Ag3Pd2 in #123; r²SCAN; distance between the nearest palladium and silver atoms: 2.75 Å; distance between nearest silver atoms: 2.82 Å